hexagonal Zr₂Co₃Ru in P6₃/mmc, no. 194 by DFT-r2SCAN -> quadrupole coupling size (Co) 4.45 MHz, highest NQR line (Co) 0.877 MHz, field gradient Vzz (Ru) -6.13 ×10²¹ V/m², field gradient's asymmetry (Ru) 0.00, quadrupole coupling size (Ru) 68.2 MHz, highest NQR line (Ru) 20.5 MHz
CoAs in Pnma by DFT-r2SCAN -> quadrupole coupling size (As) 78.3 MHz, highest NQR line (As) 42.4 MHz
monoclinic Ba₂Pd₆InSn in C2/m, no. 12 by DFT-r2SCAN -> quadrupole coupling size (In) 456 MHz, highest NQR line (In) 76.0 MHz, field gradient Vzz (Sn) -19.7 ×10²¹ V/m², field gradient's asymmetry (Sn) 0.06
Ti₂ZnN MAX phase by DFT-r2SCAN -> quadrupole coupling size (Zn) 28.7 MHz, highest NQR line (Zn) 8.62 MHz, field gradient Vzz (N) -0.08 ×10²¹ V/m², field gradient's asymmetry (N) 0.00, quadrupole coupling size (N) 0.039 MHz, highest NQR line (N) 0.029 MHz
triclinic C₁₆H₂₆Cl₂N₂O₁₆ in P1̄, no. 2 by r²SCAN+rVV10 -> quadrupole coupling size (Cl) 1.73 MHz, highest NQR line (Cl) 0.998 MHz
monoclinic CuNb₂Se₄S₂ in C2/m, no. 12 by r²SCAN+rVV10 -> quadrupole coupling size (Nb) 39.9 MHz, highest NQR line (Nb) 6.49 MHz, field gradient Vzz (S) 6.36 ×10²¹ V/m², field gradient's asymmetry (S) 0.17, quadrupole coupling size (S) 10.7 MHz, highest NQR line (S) 5.36 MHz
monoclinic Na₂Dy₂B₂TeO₁₀ in P2₁/c, no. 14 by DFT-r2SCAN -> quadrupole coupling size (B) 2.63 MHz, highest NQR line (B) 1.35 MHz, field gradient Vzz (Te) 15.3 ×10²¹ V/m², field gradient's asymmetry (Te) 0.29
orthorhombic Cs₂NaInP₂ in Ibam, no. 72 by r²SCAN+rVV10 -> quadrupole coupling size (Na) 2.68 MHz, highest NQR line (Na) 1.35 MHz, field gradient Vzz (In) -0.74 ×10²¹ V/m², field gradient's asymmetry (In) 0.77, quadrupole coupling size (In) 13.9 MHz, highest NQR line (In) 2.19 MHz
La3TiSb5 in P63/mcm by r²SCAN+rVV10 -> quadrupole coupling size (Ti) 21.8 MHz, highest NQR line (Ti) 4.68 MHz
monoclinic LaMg₃Ni in P2₁/m, no. 11 by DFT-r2SCAN -> quadrupole coupling size (Ni) 26.4 MHz, highest NQR line (Ni) 13.5 MHz
LaHfNi4Al2 in P-6m2 by DFT-r2SCAN -> quadrupole coupling size (Hf) 1000 MHz, highest NQR line (Hf) 214 MHz, field gradient Vzz (Al) 4.01 ×10²¹ V/m², field gradient's asymmetry (Al) 0.00, quadrupole coupling size (Al) 14.2 MHz, highest NQR line (Al) 4.27 MHz
orthorhombic ScNbRh₂Bi₂ in Pmn2₁, no. 31 by DFT-r2SCAN -> quadrupole coupling size (Nb) 8.01 MHz, highest NQR line (Nb) 1.24 MHz
monoclinic Ba₂UCu₂As₄ in C2/m, no. 12 by r²SCAN+rVV10 -> quadrupole coupling size (Cu) 11.7 MHz, highest NQR line (Cu) 5.90 MHz
orthorhombic TaMoS₄ in Cmm2, no. 35 by r²SCAN+rVV10 -> quadrupole coupling size (Mo) 3.45 MHz, highest NQR line (Mo) 1.03 MHz
tetragonal Ni₂AlSi in P4/mmm, no. 123 by DFT-r2SCAN -> quadrupole coupling size (Al) 0.950 MHz, highest NQR line (Al) 0.285 MHz, field gradient Vzz (Si) -0.32 ×10²¹ V/m², field gradient's asymmetry (Si) 0.00
tetragonal LaNiRhSi₂ in I4̄m2, no. 119 by DFT-r2SCAN -> quadrupole coupling size (Ni) 13.7 MHz, highest NQR line (Ni) 6.87 MHz, field gradient Vzz (Rh) -4.92 ×10²¹ V/m², field gradient's asymmetry (Rh) 0.00, field gradient Vzz (Si) 2.64 ×10²¹ V/m², field gradient's asymmetry (Si) 0.51
tetragonal DyCr₂Ge₂ in I4/mmm, no. 139 by DFT-r2SCAN -> quadrupole coupling size (Ge) 36.0 MHz, highest NQR line (Ge) 6.01 MHz
triclinic BaLaNiNbO₆ in P1, no. 1 by r²SCAN+U -> quadrupole coupling size (La) 49.9 MHz, highest NQR line (La) 10.7 MHz, field gradient Vzz (Ni) -0.33 ×10²¹ V/m², field gradient's asymmetry (Ni) 0.44, quadrupole coupling size (Ni) 1.27 MHz, highest NQR line (Ni) 0.657 MHz
tetragonal VNi₆Ga in P4/mmm, no. 123 by DFT-r2SCAN -> quadrupole coupling size (Ga) 1.99 MHz, highest NQR line (Ga) 0.995 MHz
BaSr2In3 in P4/mmm by DFT-r2SCAN -> quadrupole coupling size (Sr) 3.22 MHz, highest NQR line (Sr) 0.537 MHz
Ba3SrRhO6 in R-3c by DFT-r2SCAN -> quadrupole coupling size (Sr) 135 MHz, highest NQR line (Sr) 22.4 MHz, field gradient Vzz (Rh) -17.1 ×10²¹ V/m², field gradient's asymmetry (Rh) 0.23, field gradient Vzz (O) 10.0 ×10²¹ V/m², field gradient's asymmetry (O) 0.12
rhombohedral K₃LuCl₆ in R3̄, no. 148 by r²SCAN+rVV10 -> quadrupole coupling size (Cl) 7.59 MHz, highest NQR line (Cl) 3.81 MHz
RbMnThS3 in Cmcm by r²SCAN+rVV10 -> quadrupole coupling size (Mn) 43.6 MHz, highest NQR line (Mn) 11.7 MHz, field gradient Vzz (Th) 18.7 ×10²¹ V/m², field gradient's asymmetry (Th) 0.58, quadrupole coupling size (Th) 1409 MHz, highest NQR line (Th) 399 MHz
Sc3ZrAl2 in P4/mmm by DFT-r2SCAN -> quadrupole coupling size (Al) 2.51 MHz, highest NQR line (Al) 0.754 MHz
Cs2(N3)I in P4/mbm by r²SCAN+rVV10 -> quadrupole coupling size (I) 36.1 MHz, highest NQR line (I) 10.8 MHz
tetragonal Ti₂TaPb in P4/mmm, no. 123 by DFT-r2SCAN -> quadrupole coupling size (Ta) 2485 MHz, highest NQR line (Ta) 532 MHz, field gradient Vzz (Pb) -16.3 ×10²¹ V/m², field gradient's asymmetry (Pb) 0.00
hexagonal SrCuZn in P6̄m2, no. 187 by DFT-r2SCAN -> quadrupole coupling size (Cu) 19.9 MHz, highest NQR line (Cu) 9.94 MHz, field gradient Vzz (Zn) 5.85 ×10²¹ V/m², field gradient's asymmetry (Zn) 0.00, quadrupole coupling size (Zn) 17.3 MHz, highest NQR line (Zn) 5.18 MHz
monoclinic LaScPd₃ in P2₁/c, no. 14 by DFT-r2SCAN -> quadrupole coupling size (Sc) 10.2 MHz, highest NQR line (Sc) 2.01 MHz
trigonal RbNiRhCl₆ in P312, no. 149 by r²SCAN+U+rVV10 -> quadrupole coupling size (Cl) 31.5 MHz, highest NQR line (Cl) 17.7 MHz
triclinic C₁₃H₁₆ClN₅O₃PtS in P1̄, no. 2 by r²SCAN+rVV10 -> quadrupole coupling size (Cl) 35.6 MHz, highest NQR line (Cl) 18.0 MHz
trigonal Eu₃ZnNb₂O₉ in P3̄m1, no. 164 by DFT-r2SCAN -> quadrupole coupling size (Nb) 5.09 MHz, highest NQR line (Nb) 0.849 MHz
rhombohedral BaCuAl₂ in R3̄m, no. 166 by DFT-r2SCAN -> quadrupole coupling size (Cu) 9.18 MHz, highest NQR line (Cu) 4.59 MHz, field gradient Vzz (Al) 1.94 ×10²¹ V/m², field gradient's asymmetry (Al) 0.00, quadrupole coupling size (Al) 6.88 MHz, highest NQR line (Al) 2.07 MHz